## tantalum disulfide (TaS2), 2D sheet, 180°-twisted bilayer, S-on-S stacking
r2SCAN+D3(BJ) results
electronic density of states near the Fermi level (within about 0.2 eV): 0.759 states/eV per atom
binding energy per unit area between the two layers: 0.289 J m-2

## SnZnS2, 2D sheet, two monolayers in the same orientation, sulfur above sulfur
TASK results
electronic density of states near the Fermi level (within about 0.2 eV): 0.239 states/eV per atom

## Ni3GeTe2, 2D sheet, bilayer, parallel stacking, Te over Ge
MS-B86bl results
electronic density of states near the Fermi level (within about 0.2 eV): 0.515 states/eV per atom

## ordered Sn0.5Ge0.5Te, 2D sheet, double layer, no relative rotation, tin above deeper-lying tellurium
rev-vdW-DF2 results
electronic density of states near the Fermi level (within about 0.2 eV): 0.259 states/eV per atom
binding energy per unit area between the two layers: 0.417 J m-2

## Ti2PSe2, 2D sheet
DFT (LDA) results
electronic density of states near the Fermi level (within about 0.2 eV): 0.413 states/eV per atom

## SnAsSe3, 2D sheet, two monolayers in the same orientation, selenium above selenium
rev-vdW-DF2 results
electronic density of states near the Fermi level (within about 0.2 eV): 0.543 states/eV per atom
binding energy per unit area between the two layers: 0.233 J m-2

## HfBiTe, 2D sheet, 180°-twisted bilayer, Te-on-Bi stacking
N12-SX results
electronic density of states near the Fermi level (within about 0.2 eV): 0.350 states/eV per atom

## TaNbCSe2, 2D sheet
DFT (LDA) results
remark: doubtful
electronic density of states near the Fermi level (within about 0.2 eV): 0.236 states/eV per atom

## NbSeTe, sheet, two layers, turned 180°, Se over Nb
r2SCAN+rVV10 results
electronic density of states near the Fermi level (within about 0.2 eV): 0.986 states/eV per atom

## Ni3GaTe2, 2D sheet, 180°-twisted bilayer, Te-on-Te stacking
r2SCAN+rVV10 results
electronic density of states near the Fermi level (within about 0.2 eV): 0.590 states/eV per atom
binding energy per unit area between the two layers: 0.287 J m-2

## Co2AsTe2, 2D sheet
r2SCAN+rVV10 results
electronic density of states near the Fermi level (within about 0.2 eV): 0.445 states/eV per atom

## Mn2Ga2Se5, 2D sheet, bilayer, parallel stacking, Se over Ga
DFT (r2SCAN) results
electronic density of states near the Fermi level (within about 0.2 eV): 0.056 states/eV per atom
largest single-site spin moment (m_max): 4.525 μ_B

## InSb2Se, sheet, two layers, parallel, Sb over Se
DFT (LDA) results
electronic density of states near the Fermi level (within about 0.2 eV): 0.395 states/eV per atom
binding energy per unit area between the two layers: 0.252 J m-2

## Mn2SSe2, 2D sheet
hybrid DFT (HSE06) results
electronic density of states near the Fermi level (within about 0.2 eV): 0.227 states/eV per atom
spin polarisation near the Fermi level: 100 %
largest single-site spin moment (m_max): 4.212 μ_B

## ferrous chloride (FeCl2), 2D sheet, parallel-stacked bilayer with Cl directly above non-interfacial Cl
rev-vdW-DF2 results
electronic density of states near the Fermi level (within about 0.2 eV): 0.805 states/eV per atom
spin polarisation near the Fermi level: -100 %
largest single-site spin moment (m_max): 3.498 μ_B
binding energy per unit area between the two layers: 0.232 J m-2

## nickel(II) telluride (NiTe), 2D sheet, 180°-twisted bilayer with Te directly above non-interfacial Te
DFT (r2SCAN) results
electronic density of states near the Fermi level (within about 0.2 eV): 0.752 states/eV per atom